First-principles data

We ran PET-OMat-S (machine-learned potential) on Mg<sub>2</sub>SnGeN<sub>4</sub> (Pc, no. 7) and found that its ΔH<sub>f</sub> is -0.5 eV atom⁻¹.

We ran HSE06@PBE on the (10-10) face of 4H-SiC (10.7 Å film, hydrogen-capped) and found that its computed lowest direct band-gap energy E<sub>dir</sub> is 3.568 eV. Experiment gives bulk SiC (3C, F-43m) a smallest direct gap of 6.0 eV (298 K).

When the (111) face of YB<sub>6</sub> (Pm-3m, no. 221) (7.0 Å film) is calculated with LDA, the surface energy per unit area is 1.7 J m-2.

We ran GGA-PBEsol on the (100) face of LaCo<sub>2</sub>B<sub>2</sub> (I4/mmm, no. 139) (3.6 Å film) and found that its mean NN distance is 2.075 Å, its vertical distance between the film's topmost and bottommost nuclei is 2.117 Å and its separation of the closest pair of atoms is 1.894 Å.

We ran r²SCAN on NaLiH<sub>4</sub>N<sub>2</sub> (Fdd2, no. 43) and found that its volume is 9 Å³ per atom.

We ran MACE-MPA-0 (machine-learned potential) on neutral S<sub>i</sub> in Au<sub>2</sub>S (Pn-3m, no. 224) (24-atom cell, Au-rich) and found that its formation energy is 1.9 eV.

We ran LDA on delafossite PdCoO<sub>2</sub> (R-3m, no. 166) (remark: doubtful: it includes the strain energy of another functional's geometry) and found that its ΔH<sub>f</sub> is -1.2 eV atom⁻¹.

When InGaAl₂N₄ (#82) is calculated with GGA-PBEsol, the computed lowest direct band-gap energy E<sub>dir</sub> is 2.043 eV.

When Pb substituting for Al in AlBSb2 (R3m) (1 in 7) is calculated with PET-OMat-S (machine-learned potential), the energy of substitution is 1.4 eV.

We ran GGA-PBE on neutral Cu<sub>i</sub> in BaClBr (P4/nmm, no. 129) (24-atom cell) and found that its computed widest band gap in the vicinity of the Fermi level is 1.559 eV and its computed energy gap between occupied and unoccupied states is 0.000 eV.

When the (010) face of HfZrTiN<sub>3</sub> (Imm2, no. 44) (6.7 Å film) is calculated with GGA-PBE, the work function φ is 2.2 eV.

We ran GGA-PBE on a slab model of the (11-20) surface of YAlO<sub>3</sub> (about 8 Å thick (on the ordered crystal's own axes)) and found that its computed bandgap is 4.0 eV.